filled skutterudite CeOs4Sb12: calculated and measured properties

### Band gap
| source | value | notes |
|---|---|---|
| expt. | 0.03 eV | optical gap, filled skutterudite, optical |
| expt. | 0.03 eV | filled skutterudite, NMR |
| DFT (r2SCAN) | 0.00 eV | calculated |